First-principles data

crystal, space group, method, result
ScAsSe, #62, r2SCAN, modulus of rigidity 51.2 GPa; Young's modulus (Y) 128 GPa; Poisson ratio 0.25; density 5.56 g cm⁻³; bulk modulus (K) 82.5 GPa; universal anisotropic index 0.43
Nb4W3, #166, r2SCAN, compression modulus 233 GPa
Ba3Mg8Zn3, #71, r2SCAN, E_f -0.06 eV atom⁻¹
Ag3PSe4, #31, r2SCAN shifted to the HSE06 gap, "theoretical offset of the absorption onset above the band gap 0.31 eV; E_onset (direct absorption, α = 10/μm) 2.54 eV; direct-transition absorption coefficient α(589 nm) 4.4 per μm; maximum theoretical PV efficiency for a 0.5-micrometer-thick absorber (direct absorption only) 22.8 %"